DFT results

crystal & symmetry & system & method & remark & result \\
\hline
In3Al3PAs5 & Cm, No. 8 & -3% strain applied along the [001] axis & LDA & - & electron effective mass 0.06 m_e \\
HfTiGe2Si2 & F222, No. 22 & - & PBEsol & - & longest distance from Ge to its first shell of neighbours 2.915 Å \\
ordered Mg0.75Cd0.25Te & P-43m, No. 215 & - & PBE & - & lattice constant a 6.535 Å; density 4.140 g/cm³; mean distance to the nearest neighbour 2.824 Å; shortest distance from Cd to its first shell of neighbours 2.868 Å; longest distance from Cd to its first shell of neighbours 2.868 Å \\
cubic CeO2 & - & under biaxial strain of +2% in the (111) plane, other dimensions fixed & LDA & doubtful & electron effective mass 3.50 m_e \\
TiTa2NbSi8 & Pmm2, No. 25 & - & r²SCAN & - & lattice constant a 3.537 Å; lattice constant b 3.567 Å; lattice constant c 14.02 Å; density 6.829 g/cm³; mean distance to the nearest neighbour 2.509 Å \\
MgGaAlSe4 & I-4, No. 82 & under 4 GPa & PBEsol & without LO-TO splitting & highest zone-center phonon 395 cm-1 \\
Pb4SnSe5 & I4/mmm & - & HSE06 & doubtful: the k-points may have missed a band edge, or a crossing of bands & calculated smallest direct gap 0.366 eV \\
Na2GaBC2 & P-6m2, No. 187 & - & PBEsol & - & calculated band gap 0.00 eV \\